a film of cubic CdSe(110) on antiperovskite Sr₃BiN(110) was studied in r2SCAN+rVV10 with HSE06 band edges, where its valence offset (film less substrate) equals -1.20 eV and its conduction offset (film less substrate) equals -0.538 eV.